DFT results

crystal & space group & case & theory & remark & p contribution to the site's PAW-sphere spin magnetisation [electrons] \\
\hline
wurtzite ZnO & P63mc & Mn on Zn's site, charge +2, spin 3/2, about Cs symmetry, nucleus: O with 1 Mn at 1.82 Å and 3 Zn at 2.04 to 2.12 Å, 1.82 Å from the atom with the most spin, mean of 2 alike & hybrid DFT (HSE06) & - & 0.035 \\
corundum (Al$_{2}$O$_{3}$) & - & complex of the O self-interstitial and the O self-interstitial, charge -1, spin 1/2, about C1 symmetry, nucleus: O with 3 Al at 1.80 to 1.86 Å, 2.19 Å from the atom with the most spin & hybrid DFT (HSE06) & this charge is never the stable one & 0.045 \\
ZnGaInO$_{4}$ & P2/m, monoclinic & Ga-site Sb, Ga and Zn ordered in rows, charge +1, spin 1/2, about Cs symmetry, nucleus: O with 1 Ga at 1.88 Å, 1 Sb at 2.02 Å and 1 Zn at 2.03 Å, 2.02 Å from the atom with the most spin, mean of 2 alike & hybrid DFT (HSE06) & this charge is never the stable one & 0.106 \\
α-quartz SiO$_{2}$ & P3$_{2}$21, trigonal & complex of Si-site Ge and Si-site As, charge 0, spin 1/2, about C1 symmetry, nucleus: O with 2 Si at 1.60 Å, 4.22 Å from the atom with the most spin & hybrid DFT (HSE06) & this charge is never the stable one & 0.009 \\
monoclinic HfO2 & P21/c & interstitial N, charge 0, spin 1/2, about C1 symmetry, nucleus: N with 1 O at 1.39 Å and 3 Hf at 2.19 to 2.77 Å, part of the defect and with the most spin & hybrid DFT (HSE06) & - & 0.489 \\
wurtzite AlN & - & complex of the N self-interstitial and a H interstitial defect, charge +1, spin 1/2, about C1 symmetry, nucleus: N with 4 Al at 1.85 to 1.90 Å, 2.77 Å from the atom with the most spin & hybrid DFT (HSE06) & - & 0.016 \\
cubic In$_{2}$O$_{3}$ & - & In-site Li, charge -1, spin 1/2, on the In site with 6 O at a mean 2.19 Å, about C1 symmetry, nucleus: O with 4 In at 2.16 to 2.28 Å, 2.64 Å from the atom with the most spin & hybrid DFT (HSE06) & this charge is never the stable one & 0.073 \\
beta-Si$_{3}$N$_{4}$ & - & Si self-interstitial, charge -1, spin 1/2, about Cs symmetry, nucleus: N with 3 Si at 1.73 to 1.75 Å, 2.96 Å from the atom with the most spin, mean of 2 alike & hybrid DFT (HSE06) & - & 0.012 \\